Relaxed structures from a DFT study of an ordered monolayer of the alkyne C14H26 (R-C≡CH → RCC* + ½ H2, R = dodecyl) on bare RuAl(110)

They can include metastable forms, forms that only their symmetry keeps from distorting, and reference structures, such as a clean host or a free molecule. Many lattices were held, and may come from another functional. Learned potentials proposed many of the starting structures, and made any amorphous part.

A slab (12 Al, 28 C, 50 H and 12 Ru atoms), relaxed in rev-vdW-DF2 with the first 12 atoms held:
102
Lattice="-5.9535 4.2098 0 -2.9768 -4.2098 0 0 0 42" pbc="T T F"
Ru -2.977 -2.105 1
Al -7.442 0 1
Al -4.465 0 1
Al -1.488 0 1
Ru -5.954 2.105 1
Ru -2.977 2.105 1
Al -4.465 -2.105 3.105
Al -1.488 -2.105 3.105
Ru -5.954 0 3.105
Ru -2.977 0 3.105
Ru 0 0 3.105
Al -4.465 2.105 3.105
Ru -2.959 -2.066 5.25
Al -7.461 -0.025 5.167
Al -4.471 0.007 5.193
Al -1.466 0.001 5.184
Ru -2.976 2.096 5.228
Ru -5.98 2.066 5.264
Al -4.461 -2.061 7.247
Ru -0.097 0.023 7.341
Al -4.463 2.244 7.289
Ru -5.962 0.018 7.433
Al -7.504 2.005 7.435
Ru -3.031 0.111 7.531
C -1.444 -0.743 8.731
C -4.48 0.479 8.805
C -1.414 0.61 8.939
C -5.637 0.612 9.43
H -3.744 -1.872 10.011
C -4.396 -2.749 10.178
H -5.412 -2.345 10.312
H -7.251 1.303 10.64
C -6.215 0.947 10.759
H -0.177 0.013 11.213
H -5.635 1.787 11.194
H -6.819 -1.051 11.331
C -3.963 -3.481 11.451
H -2.474 -0.846 11.583
C -6.181 -0.243 11.74
H -5.154 -0.646 11.786
H -3.529 -2.734 12.14
C -2.122 0.015 12.182
H -2.983 0.707 12.27
H -7.63 0.604 13.12
C -6.644 0.106 13.156
H -0.904 -1.204 13.498
C -1.691 -0.43 13.579
H -5.944 0.839 13.6
H -4.443 2.35 13.606
H -3.296 -1.825 14.003
H -5.745 -1.619 14.118
C -6.733 -1.122 14.067
H -1.214 0.43 14.088
C -2.822 -0.939 14.466
H -3.615 -0.167 14.53
H -8.195 -0.288 15.43
C -7.216 -0.805 15.484
H -1.537 -2.051 15.803
C -2.346 -1.298 15.872
H -5.06 1.45 15.905
H -6.518 -0.086 15.956
H -3.905 -2.723 16.315
H -1.889 -0.404 16.339
H -3.39 1.659 16.446
C -4.368 2.173 16.38
C -3.454 -1.824 16.778
H -4.267 -1.074 16.842
H -5.846 3.01 17.725
C -4.867 2.497 17.79
H -2.153 -2.916 18.117
C -2.969 -2.17 18.184
H -5.69 0.546 18.229
H -7.152 -0.989 18.263
H -2.522 -1.27 18.648
H -1.538 0.601 18.627
C -4.996 1.272 18.695
H -4.017 0.758 18.761
C -4.074 -2.705 19.09
H -4.894 -1.962 19.146
H -6.475 2.104 20.041
C -5.486 1.609 20.103
H -2.778 -3.784 20.446
C -3.599 -3.043 20.502
H -6.263 -0.353 20.583
H -4.802 2.353 20.556
H -2.157 -0.282 20.936
H -3.162 -2.14 20.969
C -5.581 0.397 21.029
H -4.591 -0.093 21.093
C -1.734 0.629 21.399
H -2.559 1.365 21.43
C -6.065 0.747 22.436
H -7.08 1.179 22.375
H -0.469 -0.446 22.812
C -1.267 0.314 22.818
H -5.42 1.542 22.852
H -6.691 -1.267 22.997
H -3.841 -2.995 23.311
C -6.064 -0.448 23.387
H -2.09 -0.068 23.444
H -5.045 -0.847 23.518
H -6.45 -0.176 24.381

A slab (12 Al, 28 C, 50 H and 12 Ru atoms), relaxed in rev-vdW-DF2 with the first 12 atoms held:
102
Lattice="8.9303 0 0 0 4.2098 0 0 0 42" pbc="T T F"
Al 1.488 0 1
Al 4.465 0 1
Al 7.442 0 1
Ru 0 2.105 1
Ru 2.977 2.105 1
Ru 5.954 2.105 1
Ru 0 0 3.105
Ru 2.977 0 3.105
Ru 5.954 0 3.105
Al 1.488 2.105 3.105
Al 4.465 2.105 3.105
Al 7.442 2.105 3.105
Al 1.472 0 5.19
Al 4.484 0.003 5.183
Al 7.444 0.011 5.214
Ru 2.975 2.104 5.23
Ru 5.962 2.113 5.236
Ru 8.925 2.108 5.229
Al 4.443 2.038 7.237
Al 1.504 2.121 7.241
Al 7.453 2.088 7.297
Ru 0.026 0.014 7.49
Ru 5.943 4.167 7.46
Ru 2.972 4.197 7.559
C 4.391 3.67 8.769
C 1.566 0.284 8.854
C 5.506 3.234 9.322
C 0.424 0.343 9.515
H 6.412 1.513 10.115
C 5.942 2.442 10.492
C 8.87 0.605 10.884
H 7.854 0.199 11.002
H 4.112 1.399 11.008
H 8.754 1.7 11.013
H 6.756 2.971 11.021
C 4.835 2.083 11.493
H 1.264 3.28 11.677
H 4.271 2.994 11.77
C 0.851 0.046 11.995
H 1.722 0.714 12.133
H 6.02 0.539 12.43
C 5.458 1.443 12.734
H 6.219 2.139 13.142
H 8.148 3.409 13.113
C 0.075 4.087 13.302
H 3.786 0.298 13.508
H 8.557 0.846 13.599
C 4.5 1.065 13.862
H 1.426 2.614 14.134
H 3.893 1.946 14.151
C 0.891 3.527 14.465
H 1.675 0.042 14.754
H 5.902 3.901 14.767
C 5.266 0.542 15.08
H 5.968 1.329 15.423
H 8.184 2.455 15.386
C 0.026 3.192 15.683
H 3.729 3.49 15.935
H 8.402 4.097 16
C 4.393 0.106 16.254
H 1.4 1.755 16.537
H 3.726 0.939 16.552
C 0.82 2.641 16.866
H 5.902 3.052 17.152
H 1.568 3.392 17.185
C 5.216 3.865 17.462
H 5.868 0.491 17.789
H 8.14 1.494 17.75
C 8.882 2.255 18.063
H 3.739 2.54 18.325
H 8.294 3.135 18.39
C 4.375 3.389 18.645
H 1.36 0.848 18.911
H 3.677 4.195 18.949
C 0.761 1.719 19.244
H 5.92 2.168 19.537
H 1.494 2.487 19.56
C 5.217 2.966 19.847
H 8.105 0.544 20.132
H 5.849 3.818 20.167
C 8.838 1.314 20.445
H 3.773 1.612 20.724
H 8.24 2.184 20.78
C 4.394 2.474 21.037
H 3.682 3.265 21.346
H 1.332 4.125 21.281
C 0.729 0.782 21.62
H 5.968 1.285 21.912
H 1.459 1.552 21.933
C 5.255 2.067 22.234
H 5.871 2.93 22.547
H 8.085 3.806 22.506
C 8.814 0.365 22.824
H 3.824 0.69 23.139
H 8.215 1.23 23.166
C 4.441 1.559 23.423
H 1.326 3.173 23.67
H 3.761 2.34 23.801
C 0.721 4.04 23.985
H 5.091 1.25 24.257
H 1.415 0.599 24.362
H 0.089 3.716 24.828

A slab (12 Al and 12 Ru atoms), relaxed in rev-vdW-DF2 with the first 12 atoms held:
24
Lattice="8.9303 0 0 0 4.2098 0 0 0 42" pbc="T T F"
Al 1.488 0 1
Al 4.465 0 1
Al 7.442 0 1
Ru 0 2.105 1
Ru 2.977 2.105 1
Ru 5.953 2.105 1
Ru 0 0 3.105
Ru 2.977 0 3.105
Ru 5.954 0 3.105
Al 1.488 2.105 3.105
Al 4.465 2.105 3.105
Al 7.442 2.105 3.105
Al 4.465 0 5.196
Ru -0.001 2.104 5.209
Ru 2.976 2.105 5.209
Ru 5.953 2.105 5.209
Al 1.488 4.209 5.196
Al 7.442 4.209 5.197
Ru 0 0.001 7.303
Ru 2.977 0.001 7.302
Ru 5.953 0.001 7.303
Al 1.488 2.106 7.339
Al 4.465 2.106 7.339
Al 7.441 2.106 7.34

A slab (12 Al, 28 C, 50 H and 12 Ru atoms), relaxed in rev-vdW-DF2 with the first 12 atoms held:
102
Lattice="-5.9535 4.2098 0 -2.9768 -4.2098 0 0 0 42" pbc="T T F"
Ru -2.977 -2.105 1
Al -7.442 0 1
Al -4.465 0 1
Al -1.488 0 1
Ru -5.954 2.105 1
Ru -2.977 2.105 1
Al -4.465 -2.105 3.105
Al -1.488 -2.105 3.105
Ru -5.954 0 3.105
Ru -2.977 0 3.105
Ru 0 0 3.105
Al -4.465 2.105 3.105
Ru -5.938 -2.081 5.21
Al -7.445 -0.02 5.201
Al -4.449 0.011 5.157
Al -1.501 -0.001 5.196
Ru -2.964 -2.133 5.261
Ru -5.976 2.109 5.265
Al -4.448 -2.028 7.284
Al -4.438 2.08 7.29
Al -1.513 -2.137 7.389
Ru -5.908 0.012 7.41
Ru -2.912 0.075 7.35
Ru -8.888 0.003 7.543
C -1.595 -0.743 8.76
C -7.418 0.199 8.844
C -1.554 0.61 8.945
C -6.246 0.29 9.447
H -3.935 -1.8 9.937
C -4.444 -2.75 10.184
H -2.499 1.734 10.482
H -4.524 0.089 10.666
C -5.553 0.483 10.742
H -2.904 -4.062 10.913
H -5.44 1.578 10.901
C -3.72 -3.452 11.334
H -6.791 -1.081 11.592
H -2.127 -0.887 11.586
C -6.291 -0.157 11.939
H -3.24 -2.69 11.974
C -1.646 -0.107 12.207
H -7.098 0.516 12.272
H -2.463 0.518 12.621
H -4.582 -1.182 12.791
H -6.112 2.714 12.951
C -5.395 -0.512 13.128
C -0.862 -0.743 13.355
H -4.898 0.397 13.518
H -0.225 0.035 13.819
H -3.783 2.176 13.821
H -2.328 -2.193 14.028
C -6.184 -1.191 14.252
C -1.719 -1.371 14.448
H -6.942 -0.488 14.647
H -2.442 -0.62 14.823
H -4.597 -2.45 15.021
H -6.107 1.569 15.236
C -5.333 -1.719 15.408
C -6.835 2.314 15.611
H -4.736 -0.892 15.839
H -6.225 3.143 16.021
H -3.795 1.022 16.08
H -8.273 0.868 16.327
C -3.189 1.84 16.516
C -7.661 1.697 16.735
H -3.919 2.575 16.906
H -2.431 -1.766 17.114
H -1.639 0.539 17.289
H -6.084 0.435 17.512
C -2.356 1.289 17.674
C -6.813 1.176 17.892
H -4.714 -2.106 18.099
H -6.206 2.006 18.305
H -3.808 -0.156 18.372
H -8.248 -0.277 18.594
C -3.193 0.664 18.791
C -7.643 0.553 19.011
H -3.914 1.411 19.175
H -2.421 -2.914 19.382
H -1.641 -0.63 19.567
H -6.078 -0.71 19.819
C -2.351 0.129 19.949
C -6.813 0.033 20.183
H -1.722 0.948 20.348
H -6.213 0.863 20.605
H -3.801 -1.293 20.7
H -5.252 2.769 20.868
C -3.17 -0.472 21.092
C -7.668 -0.585 21.287
H -3.875 0.287 21.481
H -8.433 0.147 21.602
H -1.62 -1.773 21.853
H -6.088 -1.77 22.217
C -2.308 -1 22.241
C -6.862 -1.038 22.502
H -1.662 -0.184 22.613
H -6.349 -0.185 22.977
H -3.769 -2.395 23.068
H -4.528 2.702 23.264
C -3.124 -1.565 23.402
H -3.779 -0.795 23.84
H -2.474 -1.95 24.203

A slab (12 Al and 12 Ru atoms), relaxed in rev-vdW-DF2 with the first 12 atoms held:
24
Lattice="-5.9535 4.2098 0 -2.9768 -4.2098 0 0 0 42" pbc="T T F"
Ru -2.977 -2.105 1
Al -7.442 0 1
Al -4.465 0 1
Al -1.488 0 1
Ru -5.954 2.105 1
Ru -2.977 2.105 1
Al -4.465 -2.105 3.105
Al -1.488 -2.105 3.105
Ru -5.954 0 3.105
Ru -2.977 0 3.105
Ru 0 0 3.105
Al -4.465 2.105 3.105
Ru -2.976 -2.105 5.206
Al -7.442 -0.002 5.198
Al -4.464 -0.001 5.201
Al -1.488 -0.001 5.196
Ru -5.953 2.104 5.208
Ru -2.975 2.103 5.212
Al -4.459 -2.091 7.341
Al -1.497 -2.112 7.34
Ru -5.96 0.001 7.305
Ru -2.966 0.006 7.31
Ru -0.008 -0.002 7.303
Al -4.469 2.102 7.346

A slab (8 Al, 14 C, 25 H and 8 Ru atoms), relaxed in rev-vdW-DF2 with the first 8 atoms held:
55
Lattice="-2.9768 4.2098 0 -2.9768 -4.2098 0 0 0 42" pbc="T T F"
Ru -2.977 -2.105 1
Al -4.465 0 1
Al -1.488 0 1
Ru -2.977 2.105 1
Al -1.488 -2.105 3.105
Ru -2.977 0 3.105
Ru 0 0 3.105
Al -1.488 2.105 3.105
Ru -2.983 -2.124 5.232
Al -4.452 0 5.156
Al -1.504 -0.008 5.239
Ru -2.973 2.114 5.218
Al -4.479 -2.043 7.333
Al -4.447 2.11 7.314
Ru -5.89 0.037 7.405
Ru -2.945 0.019 7.421
C -1.599 0.177 8.798
C -0.428 0.344 9.394
H -3.927 -0.394 10.288
H -2.299 -2.452 10.468
C -2.742 -3.454 10.649
C -4.602 -0.178 11.137
H -3.502 -3.321 11.442
H -5.04 -1.144 11.452
H -3.36 1.397 11.912
H -2.02 -0.733 12.045
C -3.813 0.455 12.282
C -2.713 -0.435 12.856
H -4.502 0.754 13.096
H -3.156 -1.376 13.235
H -1.497 1.19 13.6
H -3.093 3.288 13.763
C -1.93 0.243 13.979
C -0.816 -0.62 14.567
H -2.628 0.541 14.785
H -1.248 -1.563 14.955
H -2.58 -3.196 15.298
H -4.182 -1.098 15.49
C -3.016 -4.137 15.686
C -4.885 -0.789 16.288
H -0.742 0.379 16.486
H -2.347 2.481 16.678
H -3.669 0.843 17.014
H -2.3 -1.264 17.237
C -4.114 -0.092 17.407
C -3.014 -0.954 18.025
H -4.82 0.224 18.198
H -3.457 -1.891 18.413
H -1.809 0.679 18.764
H -3.409 2.763 19.014
C -2.255 -0.256 19.154
C -1.164 -1.126 19.773
H -2.973 0.056 19.935
H -1.593 -2.038 20.221
H -0.616 -0.592 20.565

A slab (8 Al, 14 C, 25 H and 8 Ru atoms), relaxed in rev-vdW-DF2 with the first 8 atoms held:
55
Lattice="5.9535 0 0 0 4.2098 0 0 0 42" pbc="T T F"
Al 1.488 0 1
Al 4.465 0 1
Ru 0 2.105 1
Ru 2.977 2.105 1
Ru 0 0 3.105
Ru 2.977 0 3.105
Al 1.488 2.105 3.105
Al 4.465 2.105 3.105
Ru 5.952 2.103 5.212
Al 1.493 4.204 5.22
Al 4.463 4.197 5.165
Ru 2.98 2.091 5.25
Al 1.462 2.174 7.268
Al 4.497 2.159 7.347
Ru 0.037 0.037 7.412
Ru 3.054 0.063 7.465
C 1.374 0.328 8.756
C 2.545 0.673 9.331
H 4.756 2.288 10.154
C 2.93 1.236 10.65
H 5.019 0.651 10.762
H 2.325 2.152 10.811
C 4.4 1.556 10.905
H 2.568 0.522 11.422
H 0.477 3.188 11.92
C 4.581 2.136 12.309
H 3.956 3.046 12.406
H 0.693 1.57 12.607
C 0.069 2.482 12.672
H 4.181 1.421 13.057
H 2.06 4.138 13.745
C 0.195 3.088 14.071
H 5.526 4.001 14.132
H 2.255 2.514 14.414
C 1.629 3.425 14.476
H 5.718 2.382 14.81
H 3.591 0.874 15.564
H 1.099 0.717 15.942
C 1.732 4.02 15.88
H 3.794 3.464 16.238
C 3.161 0.161 16.295
H 1.304 3.304 16.61
H 5.09 1.866 17.408
C 3.251 0.759 17.699
H 2.608 1.658 17.755
H 5.324 0.233 18.042
C 4.674 1.126 18.122
H 2.827 0.041 18.428
H 0.649 2.826 19.26
C 4.759 1.692 19.54
H 4.097 2.574 19.618
H 0.896 1.198 19.931
C 0.227 2.074 19.95
H 4.356 0.946 20.251
H 0.258 2.5 20.965

A slab (8 Al and 8 Ru atoms), relaxed in rev-vdW-DF2 with the first 8 atoms held:
16
Lattice="5.9535 0 0 0 4.2098 0 0 0 42" pbc="T T F"
Al 1.488 0 1
Al 4.465 0 1
Ru 0 2.105 1
Ru 2.977 2.105 1
Ru 0 0 3.105
Ru 2.977 0 3.105
Al 1.488 2.105 3.105
Al 4.465 2.105 3.105
Ru 0 2.104 5.21
Ru 2.976 2.104 5.21
Al 1.488 4.209 5.199
Al 4.465 4.209 5.199
Ru 0 0.001 7.303
Ru 2.977 0.001 7.303
Al 1.488 2.106 7.348
Al 4.465 2.106 7.348

A slab (8 Al, 14 C, 25 H and 8 Ru atoms), relaxed in rev-vdW-DF2 with the first 8 atoms held:
55
Lattice="-2.9768 4.2098 0 -2.9768 -4.2098 0 0 0 42" pbc="T T F"
Ru -2.977 -2.105 1
Al -4.465 0 1
Al -1.488 0 1
Ru -2.977 2.105 1
Al -1.488 -2.105 3.105
Ru -2.977 0 3.105
Ru 0 0 3.105
Al -1.488 2.105 3.105
Ru -2.996 -2.111 5.233
Al -4.464 0.003 5.223
Al -1.489 -0.018 5.15
Ru -2.958 2.1 5.233
Al -1.487 -2.09 7.268
Ru -2.933 0.026 7.381
Ru -0.042 0.035 7.376
Al -1.493 2.051 7.409
C -4.479 -0.705 8.67
C -4.445 0.648 8.856
H -1.276 -1.693 9.941
C -4.457 1.447 10.144
H -3.629 -2.621 10.193
H -3.617 1.082 10.769
C -2.812 -2.881 10.891
H -2.98 -3.932 11.193
H -2.57 -0.937 11.8
H -2.008 2.693 11.933
C -2.882 -1.957 12.105
C -4.285 -1.885 12.708
H -2.156 -2.28 12.877
H -1.655 1.306 12.97
H -0.489 -0.424 13.72
H -3.974 0.018 13.689
C -4.366 -0.988 13.941
C -2.805 3.36 14.499
H -3.696 -1.384 14.729
H -3.214 2.354 14.722
H -2.448 -3.197 15.54
H -1.96 0.636 15.535
C -5.852 0.013 15.758
C -1.314 0.178 16.308
H -1.749 -0.822 16.507
H -5.202 -0.426 16.54
H -3.91 -2.196 17.385
H -3.425 1.665 17.39
C -1.369 1.015 17.585
C -2.779 1.181 18.148
H -3.223 0.181 18.326
H -0.719 0.552 18.353
H -1.925 -1.58 19.264
H -2.379 2.986 19.263
C -2.824 1.989 19.445
C -4.239 2.146 20.001
H -4.678 1.164 20.244
H -2.177 1.501 20.198
H -1.276 -1.454 20.918

A slab (8 Al and 8 Ru atoms), relaxed in rev-vdW-DF2 with the first 8 atoms held:
16
Lattice="-2.9768 4.2098 0 -2.9768 -4.2098 0 0 0 42" pbc="T T F"
Ru -2.977 -2.105 1
Al -4.465 0 1
Al -1.488 0 1
Ru -2.977 2.105 1
Al -1.488 -2.105 3.105
Ru -2.977 0 3.105
Ru 0 0 3.105
Al -1.488 2.105 3.105
Ru -2.977 -2.106 5.207
Al -4.464 0 5.207
Al -1.49 -0.001 5.21
Ru -2.976 2.105 5.207
Al -1.488 -2.1 7.344
Ru -5.95 0 7.309
Ru -2.98 0 7.312
Al -1.488 2.101 7.345

A slab (20 Al, 28 C, 50 H and 20 Ru atoms), relaxed in rev-vdW-DF2 with the first 20 atoms held:
118
Lattice="-8.9303 8.4196 0 -2.9768 -4.2098 0 0 0 42" pbc="T T F"
Ru -2.977 -2.105 1
Al -4.465 0 1
Al -1.488 0 1
Ru -8.93 2.105 1
Ru -5.954 2.105 1
Ru -2.977 2.105 1
Al -10.419 4.21 1
Al -7.442 4.21 1
Al -4.465 4.21 1
Ru -8.93 6.315 1
Al -4.465 -2.105 3.105
Al -1.488 -2.105 3.105
Ru -5.954 0 3.105
Ru -2.977 0 3.105
Ru 0 0 3.105
Al -7.442 2.105 3.105
Al -4.465 2.105 3.105
Ru -8.93 4.21 3.105
Ru -5.954 4.21 3.105
Al -7.442 6.315 3.105
Ru -2.965 -2.112 5.207
Al -4.437 0 5.214
Al -1.496 0.012 5.183
Ru -8.943 2.115 5.247
Ru -5.946 2.092 5.202
Ru -2.975 2.135 5.223
Al -10.437 4.203 5.236
Al -7.435 4.208 5.159
Al -4.482 4.223 5.229
Ru -8.941 6.306 5.225
Al -4.413 -2.111 7.312
Ru -2.898 -0.038 7.328
Al -4.499 1.937 7.276
Al -7.417 2.098 7.285
Al -7.481 6.243 7.335
Al -10.409 6.302 7.332
Ru -5.971 -0.066 7.405
Ru -8.888 4.171 7.403
Ru -5.923 4.166 7.419
Ru -8.909 8.391 7.446
C -4.608 3.611 8.733
C -10.516 3.954 8.803
C -3.424 3.228 9.216
C -9.313 3.842 9.369
H -2.952 0.546 9.461
H -4.637 -1.545 10.234
H -5.975 5.589 10.208
C -2.75 2.539 10.342
H -7.508 3.559 10.426
C -3.055 1.037 10.476
C -8.593 3.483 10.61
H -2.42 -1.682 10.82
H -4.111 0.881 10.766
H -1.062 0.439 11
C -8.937 2.056 11.085
H -6.008 -1.171 11.29
C -2.077 0.368 11.437
H -8.835 4.215 11.405
H -6.983 6.252 11.506
H -6.916 1.544 11.629
H -5.292 3.644 11.709
C -2.385 -1.092 11.758
C -7.92 1.531 12.098
H -3.392 -1.164 12.215
H -9.302 6.681 12.205
H -2.05 0.946 12.382
H -10.79 4.635 12.351
C -5.248 4.324 12.583
C -1.358 -1.705 12.711
H -7.858 2.217 12.965
H -6.257 4.294 13.04
H -4.464 1.712 13.092
H -6.177 -0.293 13.165
C -10.656 5.319 13.212
H -1.226 -1.034 13.583
C -4.219 3.806 13.589
H -2.712 -3.059 13.716
H -8.633 4.697 13.675
H -10.097 2.652 13.894
C -4.437 2.35 13.999
C -9.619 4.747 14.18
H -3.653 -0.273 14.491
H -7.206 0.238 14.49
H -2.372 1.915 14.478
H -5.437 2.244 14.465
C -9.97 3.365 14.731
C -3.368 1.823 14.956
H -9.484 5.451 15.023
H -7.936 2.794 15.198
H -10.955 3.411 15.236
C -3.595 0.375 15.388
H -6.417 4.944 15.414
C -8.921 2.826 15.705
H -1.53 -0.119 15.818
H -4.582 0.293 15.884
H -3.328 2.469 15.855
H -2.884 -2.256 15.951
C -2.513 -0.156 16.329
C -6.269 5.648 16.256
H -8.8 3.537 16.545
H -7.192 0.906 16.67
C -2.779 -1.579 16.821
H -5.6 2.986 16.823
H -7.238 5.681 16.793
H -2.424 0.521 17.201
C -8.168 0.887 17.191
H -9.654 6.3 17.219
H -3.755 -1.605 17.344
H -11.045 4.183 17.45
C -5.484 3.677 17.674
C -1.693 -2.117 17.753
H -8.057 1.563 18.059
H -4.674 3.289 18.314
H -6.419 3.64 18.257
C -10.926 4.9 18.278
H -1.565 -1.422 18.604
H -2.933 -3.53 18.858
H -10.123 4.526 18.933

A slab (20 Al, 28 C, 50 H and 20 Ru atoms), relaxed in rev-vdW-DF2 with the first 20 atoms held:
118
Lattice="-8.9303 8.4196 0 -2.9768 -4.2098 0 0 0 42" pbc="T T F"
Ru -2.977 -2.105 1
Al -4.465 0 1
Al -1.488 0 1
Ru -8.93 2.105 1
Ru -5.954 2.105 1
Ru -2.977 2.105 1
Al -10.419 4.21 1
Al -7.442 4.21 1
Al -4.465 4.21 1
Ru -8.93 6.315 1
Al -4.465 -2.105 3.105
Al -1.488 -2.105 3.105
Ru -5.954 0 3.105
Ru -2.977 0 3.105
Ru 0 0 3.105
Al -7.442 2.105 3.105
Al -4.465 2.105 3.105
Ru -8.93 4.21 3.105
Ru -5.954 4.21 3.105
Al -7.442 6.315 3.105
Ru -2.98 -2.105 5.231
Al -7.394 -0.003 5.184
Al -4.485 0.002 5.171
Al -1.492 -0.001 5.239
Ru -8.943 2.073 5.231
Ru -5.94 2.131 5.207
Ru -2.975 2.082 5.214
Al -10.411 4.213 5.178
Al -7.478 4.196 5.224
Ru -8.932 6.331 5.237
Al -4.487 -2.079 7.318
Ru -5.893 0.03 7.31
Al -7.418 2.077 7.267
Ru -5.918 4.201 7.341
Al -10.436 6.28 7.343
Al -7.436 6.399 7.34
Ru -2.98 -0.009 7.428
Al -4.436 2.137 7.352
Ru -11.867 4.223 7.447
Ru -8.859 4.24 7.447
C -1.621 -0.181 8.784
C -7.475 4.628 8.775
C -6.256 4.725 9.3
C -0.452 -0.18 9.428
H -6.593 -0.012 9.572
H -9.785 3.583 10.201
H -8.046 1.924 10.293
C -5.39 5.08 10.443
C -7.112 -0.001 10.567
H -10.119 5.229 10.708
H -4.421 -0.585 10.84
H -4.425 3.158 10.756
C -8.849 8.117 10.803
C -10.331 4.173 10.961
H -9.074 7.089 11.159
H -5.771 1.494 11.334
H -5.965 5.06 11.387
H -0.503 0.374 11.462
C -6.134 0.488 11.625
H -7.792 3.537 11.65
C -4.942 -0.451 11.809
H -5.316 -1.453 12.101
H -2.305 -1.223 12.276
C -9.81 3.836 12.356
H -8.069 5.117 12.379
H -3.508 0.998 12.516
C -8.302 4.041 12.493
H -6.655 0.615 12.595
H -10.048 2.779 12.585
C -3.959 0.049 12.865
H -5.737 3.16 13.041
H -10.34 4.438 13.12
C -2.848 -0.945 13.2
H -3.301 -1.881 13.582
H -4.511 0.295 13.794
H -1.392 0.517 13.84
C -7.725 3.525 13.81
H -5.937 4.742 13.807
H -9.136 6.712 13.78
H -7.989 2.455 13.924
C -6.207 3.672 13.903
C -1.87 -0.399 14.24
H -3.634 2.713 14.412
H -8.203 4.049 14.659
C -9.715 7.034 14.666
H -2.438 -0.076 15.134
H -6.787 0.109 15.132
H -10.191 6.119 15.069
C -5.609 3.121 15.197
H -5.883 2.053 15.299
C -4.088 3.255 15.265
H -11.269 4.316 15.308
H -7.08 6.322 15.284
C -8.765 7.61 15.715
H -4.501 -1.925 15.786
H -6.065 3.637 16.063
C -7.674 6.64 16.163
H -4.645 -0.309 16.492
C -4.944 -1.366 16.634
H -0.42 -0.483 16.596
C -3.49 2.739 16.572
H -8.144 5.721 16.564
H -3.788 1.682 16.717
H -7.995 1.744 16.773
H -9.261 3.941 16.829
H -2.36 -2.329 17.179
C -9.713 3.012 17.221
H -3.931 3.296 17.422
C -8.608 2.042 17.64
C -4.354 -1.885 17.946
H -2.511 -0.723 17.928
C -2.832 -1.775 18.007
H -1.677 1.27 18.083
H -10.304 3.313 18.106
H -6.056 5.333 18.079
H -7.934 2.489 18.388
H -4.803 -1.33 18.791
H -2.43 -2.177 18.951

A slab (20 Al, 28 C, 50 H and 20 Ru atoms), relaxed in rev-vdW-DF2 with the first 20 atoms held:
118
Lattice="-8.9303 8.4196 0 -2.9768 -4.2098 0 0 0 42" pbc="T T F"
Ru -2.977 -2.105 1
Al -4.465 0 1
Al -1.488 0 1
Ru -8.93 2.105 1
Ru -5.954 2.105 1
Ru -2.977 2.105 1
Al -10.419 4.21 1
Al -7.442 4.21 1
Al -4.465 4.21 1
Ru -8.93 6.315 1
Al -4.465 -2.105 3.105
Al -1.488 -2.105 3.105
Ru -5.954 0 3.105
Ru -2.977 0 3.105
Ru 0 0 3.105
Al -7.442 2.105 3.105
Al -4.465 2.105 3.105
Ru -8.93 4.21 3.105
Ru -5.954 4.21 3.105
Al -7.442 6.315 3.105
Al -1.461 0.02 5.141
Ru -2.955 -2.081 5.238
Al -4.432 0.008 5.216
Ru -8.978 2.083 5.22
Ru -5.954 2.06 5.213
Ru -2.965 2.129 5.206
Al -10.429 4.21 5.232
Al -7.457 4.162 5.183
Al -4.501 4.2 5.207
Ru -8.917 6.307 5.26
Al -1.475 -2.061 7.312
Al -4.44 -1.991 7.304
Al -7.524 2.037 7.272
Al -4.395 2.26 7.271
Ru -6.055 4.162 7.329
Ru -3.059 -4.1 7.426
Ru -5.918 0.081 7.396
Ru -2.89 0.1 7.421
Ru -8.97 4.2 7.4
Al -7.485 6.218 7.425
C -4.288 0.559 8.705
C -10.506 3.501 8.662
C -10.438 4.855 8.902
C -5.459 0.927 9.225
H -6.11 3.588 9.481
H -2.222 -1.002 9.669
H -7.194 1.388 10.342
C -10.29 5.532 10.261
H -9.237 5.867 10.341
C -6.111 1.586 10.38
C -2.267 -1.694 10.536
C -5.892 3.106 10.484
H -3.325 -2.02 10.596
H -4.83 3.322 10.696
H -2.529 0.999 10.986
H -10.44 4.75 11.03
H -6.596 5.807 11.04
H -7.868 3.628 11.164
H -5.733 1.124 11.313
C -6.827 3.705 11.535
H -0.781 -0.657 11.701
C -1.862 -0.897 11.773
C -2.649 0.406 11.915
C -6.522 5.148 11.93
H -3.73 0.178 11.991
H -5.714 -1.05 12.265
H -8.452 1.004 12.284
H -6.783 3.074 12.445
H -1.98 -1.511 12.688
H -10.029 3.553 12.709
H -8.493 5.674 12.662
C -7.452 5.66 13.033
H -4.098 -2.795 13.066
C -2.216 1.245 13.114
H -4.021 2.442 13.248
C -2.925 2.596 13.201
H -5.9 1.165 13.578
C -10.053 2.837 13.554
H -9.018 2.811 13.949
H -7.445 4.943 13.876
H -2.393 0.677 14.05
H -9.05 7.617 14.224
H -10.568 5.458 14.328
C -5.452 -0.784 14.402
H -4.352 -0.654 14.364
H -7.217 0.469 14.528
C -6.116 0.588 14.499
C -11 3.361 14.633
H -6.012 3.361 14.899
C -10.611 4.738 15.169
H -5.654 -1.353 15.331
H -8.066 6.849 15.47
H -9.583 4.698 15.581
C -5.655 1.391 15.715
H -4.552 1.484 15.689
H -3.67 -3.158 15.827
H -7.38 2.699 15.801
C -6.276 2.783 15.807
H -2.27 -1.056 15.861
C -2.641 -3.154 16.235
H -6.207 5.548 16.234
H -5.887 0.825 16.637
C -2.304 -1.748 16.726
C -5.837 3.56 17.048
H -4.734 3.642 17.053
H -11.585 4.567 17.094
C -6.459 4.954 17.128
H -1.283 -1.74 17.155
H -7.56 4.893 17.183
H -4.31 -1.216 17.323
H -2.91 0.907 17.397
C -3.294 -1.21 17.76
H -6.103 2.979 17.95
H -6.109 5.511 18.011
C -2.952 0.199 18.241
H -3.331 -1.899 18.623
H -1.967 0.22 18.735
H -3.697 0.579 18.958
